First-principles data

[r²SCAN] cobalt monoaluminide [Pm-3m, cubic], bound F–vacancy pair, with the vacancy on the Al site,, 4 Al and 1 Co around F, with one Co hop giving V_Co + Co_Al (remark: run without spin, though r2SCAN would give the crystal moments; rough, from a coarse k-mesh): relaxation volume ΔV_rel = 1.0 Å³
[r²SCAN] gold dialuminide [Fm-3m, cubic], off-center O on the Au site: Ω_rel (supercell size: 192 sites) = -4.6 Å³, distance from the point-defect atom to the closest aluminum atom = 1.82 Å, Δr(O), displacement of the defect atom from the site centre = 1.36 Å, Bader charge on the O point-defect atom = -1.84 e
[DD-r2SCAN] zincblende gallium monophosphide [F-43m, cubic], O on the P site (O_P), lowest-energy configuration for each charge state (remark: not checked against measurements): relaxation volume in charge state +1 with the Fermi level at the valence band maximum = -10.2 Å³, ΔV_rel (q = +1, E_F = E_C) = -13.1 Å³, dE_f/dε_∥ ((001) biaxial strain, tension positive, charge state +1, E_F = E_VBM) = 66 meV/%, minimum ∂E_form/∂ε over orientations, uniaxial tension along [110] with lateral relaxation, charge state +1, Fermi level at E_v = 0 meV/%, formation energy change per unit tensile strain under [110] uniaxial stress, highest value over orientations, q = +1, E_F at the valence band maximum = 65 meV/%
[r²SCAN] tantalum trialuminide [I4/mmm, tetragonal], interstitial N (N_i), D0_22 structure: Ω_rel (supercell size: 256 sites) = 6.7 Å³, distance from the point-defect atom to the closest aluminum atom = 1.97 Å, Bader charge on the N point-defect atom = -2.74 e
[GGA-PBEsol] sapphire (aluminum(III) oxide), missing Al atom paired with Ga on the Al site (v_Al–Ga_Al), at the global minimum of its migration energy profile (remark: a rival form or path lies close; not checked against measurements): relaxation volume in charge state -3 with the Fermi level at the valence band maximum = 9.4 Å³, ΔV_rel (q = -3, E_F = E_C) = -15.1 Å³
[DD-r2SCAN] diamond-cubic germanium [Fd-3m, cubic], substitutional Cr atom (Cr_Ge), lowest-energy configuration for each charge state: relaxation volume in charge state -2 with the Fermi level at the valence band maximum = 7.4 Å³, ΔV_rel (q = -2, E_F = E_C) = -8.1 Å³, minimum dE_f/dε over defect orientations for biaxial tensile strain in the (001) plane, q = -2, E_F at the VBM = -116 meV/%, biaxial strain coefficient of the defect formation energy ((001) plane, tensile positive), highest value over all orientations, charge state -2, Fermi energy at the valence-band edge = -9 meV/%, minimum ∂E_form/∂ε over orientations, uniaxial tension along [110] with lateral relaxation, charge state -2, Fermi level at E_v = -57 meV/%, formation energy change per unit tensile strain under [110] uniaxial stress, highest value over orientations, q = -2, E_F at the valence band maximum = -4 meV/%
[GGA-PBEsol] fcc iridium, single vacancy paired with a substitutional Cu atom (v_Ir–Cu_Ir), at the global minimum of its migration energy profile (remark: a rival form or path lies close; this method missed its lab check): relaxation volume ΔV_rel = -6.8 Å³
[r²SCAN] monoclinic gallium sesquioxide, Cr on the Ga site (Cr_Ga), lowest-energy configuration for each charge state (remark: not checked against measurements): relaxation volume in charge state +1 with the Fermi level at the valence band maximum = -2.0 Å³, ΔV_rel (q = +1, E_F = E_C) = 5.2 Å³
[DD-r2SCAN] alpha-quartz germanium(IV) oxide, missing Ge atom paired with F on the O site (v_Ge–F_O), lowest-energy configuration for each charge state (remark: not checked against measurements): relaxation volume in charge state -1 with the Fermi level at the valence band maximum = -16.5 Å³, ΔV_rel (q = -1, E_F = E_C) = -24.1 Å³, dE_f/dε_∥ ((001) biaxial strain, tension positive, charge state -1, E_F = E_VBM) = 110 meV/%, minimum ∂E_form/∂ε over orientations, uniaxial tension along [100] with lateral relaxation, charge state -1, Fermi level at E_v = -22 meV/%, formation energy change per unit tensile strain under [100] uniaxial stress, highest value over orientations, q = -1, E_F at the valence band maximum = 118 meV/%
[r²SCAN] cubic boron nitride, interstitial Ru (Ru_i), at the global minimum of its migration energy profile (remark: not checked against measurements): relaxation volume in charge state +2 with the Fermi level at the valence band maximum = 22.9 Å³, ΔV_rel (q = +2, E_F = E_C) = 24.0 Å³
[r²SCAN] rocksalt titanium(III) nitride, missing N atom paired with C on the N site (v_N–C_N), at the global minimum of its migration energy profile (remark: a rival form or path lies close; not checked against measurements): relaxation volume ΔV_rel = 0.8 Å³
[r²SCAN] wurtzite gallium mononitride [P63mc, hexagonal], O on the N site paired with F on the N site (O_N–F_N), lowest-energy configuration for each charge state (remark: not checked against measurements): relaxation volume in charge state +1 with the Fermi level at the valence band maximum = 6.1 Å³, ΔV_rel (q = +1, E_F = E_C) = 11.8 Å³, dE_f/dε_∥ ((001) biaxial strain, tension positive, charge state +1, E_F = E_VBM) = -213 meV/%, minimum ∂E_form/∂ε over orientations, uniaxial tension along [100] with lateral relaxation, charge state +1, Fermi level at E_v = -82 meV/%, formation energy change per unit tensile strain under [100] uniaxial stress, highest value over orientations, q = +1, E_F at the valence band maximum = -52 meV/%
[GGA-PBEsol] CaF2-type cobalt disilicide, Sb on the Co site (Sb_Co) (remark: not checked against measurements): relaxation volume ΔV_rel = 20.7 Å³, strain derivative of the formation energy under tensile biaxial strain in the (001) plane = -196 meV/%, dE_f/dε (uniaxial stress ∥ [100], tensile ε > 0) = -61 meV/%
[RPBE] L12 scandium trialuminide [Pm-3m, cubic], Zn on the Sc site (Zn_Sc) (remark: not checked against measurements): relaxation volume ΔV_rel = 0.2 Å³, strain derivative of the formation energy under tensile biaxial strain in the (001) plane = -2 meV/%, dE_f/dε (uniaxial stress ∥ [100], tensile ε > 0) = -1 meV/%
[RPBE] C16 copper dialuminide, vanadium on the Al site (remark: not checked against measurements): relaxation volume ΔV_rel = -2.6 Å³, on-site magnetic moment of the solute = 1.9 Bohr magnetons, defect-induced change in total magnetic moment = 1.9 Bohr magnetons, strain derivative of the formation energy under tensile biaxial strain in the (001) plane = 1 meV/%, dE_f/dε (uniaxial stress ∥ [100], tensile ε > 0) = 0 meV/%
[DD-r2SCAN] monoclinic hafnium(IV) oxide, interstitial Ru (Ru_i), lowest-energy configuration for each charge state (remark: the spin is unsure; not checked against measurements): relaxation volume in charge state +2 with the Fermi level at the valence band maximum = 9.2 Å³, ΔV_rel (q = +2, E_F = E_C) = 11.7 Å³